Simulation summary

Formula	Case	Theory	Remark	Result
amorphous SiO2 surface bearing 4.1 OH groups per nm²	reaction O-[C3H9Si]* + Cu(dmap)2 → O-Cu(dmap)* + [C3H9Si]dmap (Cu(dmap)2 = bis(1-dimethylamino-2-propoxo)copper) at a full inhibitor layer of (dimethylamino)trimethylsilane (bound by SiMe3(NMe2) + H* → SiC3H9* + C2H7N; 2.8 per nm²), simulation cell cross-section 1.45 nm²	rev-vdW-DF2//r²SCAN+rVV10	not checked against measurements; one patch of a glass that a learned potential made; the slab has a lower form	reaction energy with the products still adsorbed, referenced to the separated reactants 0.11 eV; reaction energy between isolated reactants and isolated products 0.15 eV
hydroxyl-covered (-111) face of monoclinic-phase HfO2 with 2.3 singly coordinated and 2.3 bridging OH species per nm²	reaction O-[C3H9Si]* + MoO2Cl2 → O-MoOCl2(O[C3H9Si])* at a full inhibitor layer of (dimethylamino)trimethylsilane (bound by SiMe3(NMe2) + H* → SiC3H9* + C2H7N; 3.1 per nm²), less one molecule per cell,, simulation cell cross-section 1.31 nm²	HSE06-D3(BJ)//r²SCAN+rVV10	not checked against measurements; the reference layer relaxed to a lower form	reaction energy with the products still adsorbed, referenced to the separated reactants -2.09 eV